Calculated properties

- Os2B (P63/mmc): r2SCAN meta-GGA crystallographic density Dx 18.69 g/cm3, energy above the lowest-energy combination of other phases 51 meV per atom, E_coh 7.60 eV atom⁻¹, Fermi-level density of states 0.40 per eV per atom
- MgIn4ON4(510) slab (Cmc21): r2SCAN+rVV10 surface formation energy 1.55 J/m²
- Cu2SiTe3 (Cc): phonons at Γ and the response to a field (r2SCAN+rVV10) AMSET input static dielectric constant ε0 15.6, effective polar phonon frequency in energy units 28 meV
- 2H-germanium carbide, temperature: 300: Boltzmann equation in r2SCAN Tr(κL)/3 (r2SCAN, T = 300 K) 237.8 W m⁻¹ K⁻¹, r2SCAN BTE phonon thermal conductivity κph in the direction of poorest heat conduction at 300 K 230.22 W m⁻¹ K⁻¹, κL,max/κL,min at 300 K (r2SCAN, BTE) 1.05, ⟨Γ/ω⟩ (phonon BTE, r2SCAN, 300 K) 0.06 %, fraction of the phonon thermal conductivity carried by interband tunneling at 300 K (r2SCAN BTE) 0.01 %
- Ag3Sc2V3O12 (Ia-3d): r2SCAN meta-GGA shear modulus μ 30 GPa, elastic modulus (E) 81 GPa
- Ba2TaO4 (I4/mmm): r2SCAN, for the best-conducting or the mean polarisation ħω_p of the lowest plasmon (most conductive polarisation or polarisation average) 1.94 eV
- Pd2BeB (Amm2): DFT (PBEsol) bulk modulus B0 222 GPa
- HgGaAlGeP4(100) slab (P21): r2SCAN meta-GGA surface formation energy 0.64 J/m²
- BaMg4SnBi2 (R-3m), temperature: 900, bands: hse06, carriers: electrons, doping: 19: perturbation theory (r2SCAN) electronic contribution to the dielectric constant as entered in AMSET 12.1
- gamma-cuprous iodide: r2SCAN meta-GGA shear modulus μ 16 GPa, elastic modulus (E) 42 GPa
- Ba2LaNbO6 (P21/c): r2SCAN meta-GGA calculated band gap 3.61 eV
- Ga4GeSe4 (I-4): r2SCANh magnetization M 0.00 Bohr magnetons per atom
- OsIr3Al4 (Im-3m), spin-orbit: if heavy: the Boltzmann equation for a metal (r2SCAN, scaled by Ziman's formula, with PBEsol's spin-orbit correction) electrical resistivity due to phonon scattering at 77 K in the Ziman approximation, using r2SCAN with any correction for spin-orbit interaction 0.30 micro-ohm cm
- CuNiF6 (P-1): r2SCAN+U atomic volume 10.7 Å^3/atom
- Rb2Na2Sn2Sb2BrCl (R3m): HSE06+D3 ΔHf -0.99 eV atom⁻¹
- Cu2Be5SiO8 (P2/m), temperature: 300, grain: 20: r2SCAN+U lattice thermal conductivity along the most conductive direction at 300 K (BTE, r2SCAN+U) 14.21 W m⁻¹ K⁻¹, average κL at 300 K without isotope scattering (r2SCAN+U, phonon BTE) 13.43 W m⁻¹ K⁻¹, r2SCAN+U BTE 4ph share of heat-carrying phonon scattering at T = 300 K 18.7 %, r2SCAN+U BTE phonon MFP at 50% thermal conductivity accumulation at 300 K 39.1 nm, lattice thermal conductivity along the a axis at 300 K from the Boltzmann transport equation with r2SCAN+U 14.17 W m⁻¹ K⁻¹, lattice thermal conductivity along the b axis at 300 K (BTE, r2SCAN+U) 13.91 W m⁻¹ K⁻¹
- ZrTi5C3 (C2/m): r2SCAN meta-GGA crystallographic density Dx 4.88 g/cm3, energy above the lowest-energy combination of other phases 71 meV per atom, E_coh 6.45 eV atom⁻¹, Fermi-level density of states 0.60 per eV per atom
- CdIn2SnP4 (I-42m): HSE06 hybrid DFT calculated band gap 1.30 eV
- VW2B6 (R-3m), gap: HSE06, wavelength: 248, period: 100, width: 30, height: 150: Meep, on r2SCAN WGP extinction ratio at 248 nm 40.2 dB, wire-grid polarizer transmittance at 248 nm 42 %
- ullmannite-type IrSbSe (P213), gap: HSE06, wavelength: 365, period: 100, width: 30, height: 150: r2SCAN with the gap of HSE06, with independent particles n_film(365 nm) 4.50, k_film(365 nm) 2.38
- Sc2Zn2O (Fd-3m), (111) surface: r2SCAN+rVV10 (remark: perhaps lowered by a distortion) surface formation energy 0.83 J/m²
- Li2CuSi2 (I41/amd): r2SCAN meta-GGA crystallographic density Dx 3.14 g/cm3, energy above the lowest-energy combination of other phases 255 meV per atom, E_coh 3.25 eV atom⁻¹, Fermi-level density of states 0.27 per eV per atom
- HfPd2Ag3 (P4/mmm): r2SCAN meta-GGA shear modulus μ 44.1 GPa, elastic modulus (E) 120 GPa
- LiHf4Al4C7 (P-3m1): r2SCAN meta-GGA atomic volume 11.8 Å^3/atom
- BeTiCl4 (Cmcm): r2SCAN+U+rVV10 magnetization M 0.00 Bohr magnetons per atom
- Se2S (P21/c): r2SCAN meta-GGA shear modulus μ 7 GPa, elastic modulus (E) 17 GPa
- beta-carborundum, gap: HSE06, wavelength: 589, thickness: 500: an independent-particle absorption spectrum (r2SCAN, shifted to HSE06's gap) calculated absorption onset offset E_onset − Eg 3.50 eV, optical constant n at 589 nm 2.53, birefringence at a wavelength of 589 nm 0.000 [experiment: refractive index 2.65 (cubic, at 589 nm); SiC (hexagonal (synthetic moissanite), P63mc): size of the birefringence 0.043 (single crystal, at 589 nm)]
- TlF3 (R-3c): HSE06 hybrid DFT calculated Eg (direct) 3.53 eV
- Ag2Bi2WO7 (Cc): optB86b-vdW ΔHf -1.37 eV atom⁻¹
- Ba2La4CuPtO10 (Cmmm): r2SCAN+U (remark: the magnetic order is undecided) magnetization M 0.06 Bohr magnetons per atom
- MoRe3O8 (P2): DFT (PBEsol) atomic volume 10.4 Å^3/atom
- 2H-molybdenum(IV) sulfide (P63/mmc), carriers: electrons: a thermal average over PBEsol's bands (fitted to HSE06's, with spin-orbit coupling) electron conductivity mass m*c from the HSE06 band structure 0.650 m_e